Computed values

We ran DFT (r2SCAN) on the W-H pair (W(Hf)–H(i)) in m-hafnium oxide (net magnetization 1 μB (q = +2), 2 μB (q = +1), metastable geometry for q = +1) (remark: the spin is unsure; the pair isn't bound at some charges) and found that its mass-weighted displacement ΔQ between the charge states (+2/+1) is 1.68 amu^½ Å and its largest displacement of an atom between the charge states (+2/+1) is 0.11 Å. When the In-H pair (In(Zn)–H(i)) in wurtzite zinc oxide in P6_3mc (net magnetization 1 μB (q = +1), 0 μB (q = 0), metastable geometry for q = 0) is calculated with hybrid DFT (HSE06) (remark: one charge is never the lowest (negative U); the pair isn't bound at some charges), the mass-weighted displacement ΔQ between the charge states (+1/0) is 2.56 amu^½ Å and the largest displacement of an atom between the charge states (+1/0) is 0.30 Å. When the Ga-H pair (Ga(Si)–H(i)) in 4H-silicon carbide (at a cubic (k) Si lattice site, total spin moment 1 μB in the -1 charge state and 0 μB in the -2 charge state) is calculated with DFT (r2SCAN) (remark: one charge is never the lowest (negative U); the pair isn't bound at some charges), the mass-weighted displacement ΔQ between the charge states (-1/-2) is 1.07 amu^½ Å and the largest displacement of an atom between the charge states (-1/-2) is 0.19 Å. When interstitial H near the interface of Si3N4 on the polar faces of GaN (4.7 Å into the amorphous Si3N4 from interface 2, the N face, (000-1), of GaN against Si3N4, bonded to 1 N at charge +1, bonded to 1 Si at charge -1) is calculated with hybrid DFT (HSE06) (remark: one site in one model; this method missed its lab check; includes rebonding), the mass-weighted displacement ΔQ between the charge states (+1/-1) is 10.3 amu^½ Å. We ran DD-r2SCAN on Fe at the La position (Fe(La)) in hexagonal lanthanum oxide (M_tot = 6 μ_B at q = +1, M_tot = 5 μ_B at q = 0) and found that its mass-weighted displacement ΔQ between the charge states (+1/0) is 3.54 amu^½ Å and its largest displacement of an atom between the charge states (+1/0) is 0.22 Å. When Tc at the Si position (Tc(Si)) in β-silicon nitride in P6_3/m (net magnetization 0 μB (q = -3), 1 μB (q = -4), metastable geometry for q = -4) is calculated with DD-r2SCAN (remark: one charge is never the lowest (negative U); an unsure charge correction), the mass-weighted displacement ΔQ between the charge states (-3/-4) is 2.84 amu^½ Å and the largest displacement of an atom between the charge states (-3/-4) is 0.27 Å. We ran hybrid DFT (HSE06) on H_i near a-Al2O3 on β-Ga2O3(-201) (4.3 Å into the β-Ga2O3 from interface 1, bonded to 1 O at charge +1, bonded to 2 Ga at charge -1) (remark: one site in one model; one charge is only metastable; this method missed its lab check; includes rebonding) and found that its mass-weighted displacement ΔQ between the charge states (+1/-1) is 4.9 amu^½ Å. When Sb at the B position (Sb(B)) in zinc blende boron arsenide (M_tot = 0 μ_B at q = +2, M_tot = 1 μ_B at q = +1) is calculated with DD-r2SCAN, the mass-weighted displacement ΔQ between the charge states (+2/+1) is 0.81 amu^½ Å and the largest displacement of an atom between the charge states (+2/+1) is 0.05 Å. We ran DFT (r2SCAN) on P on Si's site next to P on Si's site in alpha-quartz SiO2 in P3221 (net spin 1 μB at charge -1 and 0 μB at charge -2, in a metastable form at charge -2) (remark: one charge is never the lowest (negative U); it has rearranged away from the named sites) and found that its mass-weighted displacement ΔQ between the charge states (-1/-2) is 8.72 amu^½ Å and its largest displacement of an atom between the charge states (-1/-2) is 0.93 Å. We ran DD-r2SCAN on the Al-Fe pair (Al(Si)–Fe(i)) in silicon-I (M_tot = 4 μ_B at q = +1, M_tot = 3 μ_B at q = 0) and found that its mass-weighted displacement ΔQ between the charge states (+1/0) is 1.73 amu^½ Å and its largest displacement of an atom between the charge states (+1/0) is 0.17 Å. We ran hybrid DFT (HSE06) on a Si vacancy near the interface of Si3N4 on Si(111) (1.7 Å into the Si from interface 1, at a site bonded to 4 Si) (remark: one site in one model; one charge is only metastable; the defect moves or rebonds away from this site; this method missed its lab check; includes rebonding) and found that its mass-weighted displacement ΔQ between the charge states (+2/0) is 5.2 amu^½ Å. We ran DD-r2SCAN on a Ca vacancy defect (Vac(Ca)) in fluorite calcium fluoride (M_tot = 1 μ_B at q = +1, M_tot = 0 μ_B at q = 0) and found that its mass-weighted displacement ΔQ between the charge states (+1/0) is 5.74 amu^½ Å and its largest displacement of an atom between the charge states (+1/0) is 1.06 Å. We ran hybrid DFT (HSE06) on Au at the Zn position (Au(Zn)) in zinc blende ZnS (M_tot = 1 μ_B at q = 0, M_tot = 0 μ_B at q = -1) and found that its mass-weighted displacement ΔQ between the charge states (0/-1) is 4.79 amu^½ Å and its largest displacement of an atom between the charge states (0/-1) is 0.27 Å. When a N interstitial (N(i)) in HZO in Pc (M_tot = 0 μ_B at q = +1, M_tot = 1 μ_B at q = 0) is calculated with HISS, the mass-weighted displacement ΔQ between the charge states (+1/0) is 4.93 amu^½ Å and the largest displacement of an atom between the charge states (+1/0) is 0.65 Å. When Pb at the Al position (Pb(Al)) in corundum (alumina) (M_tot = 1 μ_B at q = 0, M_tot = 0 μ_B at q = -1) is calculated with hybrid DFT (HSE06), the mass-weighted displacement ΔQ between the charge states (0/-1) is 2.36 amu^½ Å and the largest displacement of an atom between the charge states (0/-1) is 0.14 Å. When the vacancy-F pair (Vac(In)–F(i)) in bixbyite indium oxide in Ia-3 (6-fold O-coordinated In site, mean distance 2.19 Å, total magnetic moment 2 μB for q = 0 and 1 μB for q = -1) is calculated with DFT (r2SCAN) (remark: the same atoms are lower as another defect; one charge is never the lowest (negative U)), the mass-weighted displacement ΔQ between the charge states (0/-1) is 3.72 amu^½ Å and the largest displacement of an atom between the charge states (0/-1) is 0.48 Å.